[r²SCAN on r²SCAN+rVV10 geometries] a free-standing (101) film of 5 cation layers cut from tetragonal (P42/nmc) ZrO2, indexed on a 3.6 × 3.6 × 5.2 Å cell, with 1 H2O taken up on each face per 45 Å² cell (remark: not checked against measurements; sensitive to the arrangement of H): absolute value of the vacuum-level discontinuity across the film = 0.00 eV
[LDA on r²SCAN+rVV10 geometries] m-Hf0.5Zr0.5O2 (100) slab in vacuum (P21/c, 6 cation layers), layer-by-layer Hf/Zr alternation, 2 O-to-NH substitution(s) per surface in a 27 Å² cell (remark: not checked against measurements; sensitive to the arrangement of H): absolute value of the vacuum-level discontinuity across the film = 0.00 eV
[r²SCAN+rVV10] slab model of the tetragonal HfO2 (101) surface (P42/nmc, free-standing, 5 cation layers), Miller indices referred to a 3.6 × 3.6 × 5.2 Å cell, 5 H2O adsorbed per 45 Å² surface cell on each side (remark: not checked against measurements; it may have no barrier to the lower form; some molecules are loosely bound and turn easily; sensitive to the arrangement of H; only metastable): absolute value of the vacuum-level discontinuity across the film = 0.00 eV, ΔIP vs. bare film (bulk VBM reference, mean of both surfaces) = -0.59 eV